With r2SCAN+rVV10, we obtain for bis(ethylcyclopentadienyl)ruthenium adsorbed on a full inhibitor layer of (dimethylamino)trimethylsilane (bound by SiMe3(NMe2) → SiC3H9* + C2H6N*; 1.2 per nm²) on W(110), with half a layer of O in threefold hollows (2×1) (1.70 nm² cell) a shortest distance from the molecule's H to the surface's W of 3.14 Å, a height of the precursor's Ru above the undisturbed layer's top heavy atom of 1.8 Å and a net Bader charge of the adsorbed molecule of 0.00 e. With transition-state theory on HSE06-D3(BJ)//r2SCAN+rVV10, we obtain for the reaction O-H* + HfCp(NMe2)3 → O-Hf(C5H5)(NMe2)2* + HNMe2 (HfCp(NMe2)3 = (cyclopentadienyl)tris(dimethylamido)hafnium) at a full inhibitor layer of acetic acid (bound by AcOH + OH* → C2H3O2* + H2O; 6.7 per nm²), less one molecule per cell, on amorphous HfO$_{2}$ surface bearing 6.7 OH groups per nm² (1.19 nm² cell, gas at 10 Pa) (remark: not checked against measurements; a surface atom is drawn up, over an unknown barrier; from a constrained structure, not a true saddle; one patch of a glass that a learned potential made; other bonds change too; the inhibitors move aside, over an unknown barrier; the separated products may be too high; the top may be a constrained point on the way into the layer; with estimated vibrations) a log10 of the net rate per site in s⁻¹, ignoring competing reactions (150 °C) of -23.9, a log10 of the net rate per site in s⁻¹, ignoring competing reactions (250 °C) of -20.7 and a log10 of the net rate per site in s⁻¹, ignoring competing reactions (350 °C) of -18.5. Calculations on tricarbonyl(trimethylenemethane)ruthenium adsorbed on a full inhibitor layer of dichlorodimethylsilane (bound by SiMe2Cl2 → SiC2H6Cl* + Cl*; 1.7 per nm²) on clean TiN(100) (1.78 nm² cell) with rev-vdW-DF2//r2SCAN+rVV10 (remark: not checked against measurements; its electronic state is in doubt) yield a molecular adsorption energy (negative if bound) of -0.91 eV. Calculations on tris(methylcyclopentadienyl)yttrium adsorbed on a full inhibitor layer of (dimethylamino)trimethylsilane (bound by SiMe3(NMe2) + H* → SiC3H9* + C2H7N; 2.8 per nm²), less one molecule per cell, on amorphous SiO$_{2}$ surface bearing 4.1 OH groups per nm² (1.45 nm² cell, gas at 10 Pa) with transition-state theory on optB88-vdW//r2SCAN+rVV10 (remark: not checked against measurements; one patch of a glass that a learned potential made; the slab has a lower form; with estimated vibrations) yield a log10 of the equilibrium fractional coverage by the intact molecule, ignoring reactions (250 °C) of -3.0. Calculations on tetrakis(dimethylamido)hafnium adsorbed on a full inhibitor layer of butyltrihydroxysilane (bound by Si(nBu)(OH)3 → SiC4H11O3* + ½ H2; 5.4 per nm²), less one molecule per cell, on bare copper(111) (1.48 nm² cell) with rev-vdW-DF2//r2SCAN+rVV10 (remark: not checked against measurements; the reference layer relaxed to a lower form) yield a molecular adsorption energy (negative if bound) of -0.50 eV. Calculations on the reaction [C6H6N]* + CoCp2 → C5H5* + [C6H6N]Co(C5H5)* (CoCp2 = bis(cyclopentadienyl)cobalt) at a full inhibitor layer of aniline (bound by aniline → C6H6N* + ½ H2; 1.9 per nm²) on bare ruthenium(0001) (1.57 nm² cell, gas at 10 Pa) with transition-state theory on r2SCAN+rVV10 (remark: not checked against measurements; with estimated vibrations) yield a log10 of the prefactor of the reaction from the adsorbed state in s⁻¹ (250 °C) of 11.7 and a log10 of the rate constant of the reaction from the adsorbed state in s⁻¹ (250 °C) of 9.4. With rev-vdW-DF2//r2SCAN+rVV10, we obtain for Mo(CO)6 adsorbed on a full inhibitor layer of acetic acid (bound by AcOH → C2H3O* + O* + ½ H2; 3.9 per nm²), less one molecule per cell, on bare molybdenum(110) (1.54 nm² cell) (remark: not checked against measurements) a molecular adsorption energy (negative if bound) of -0.63 eV.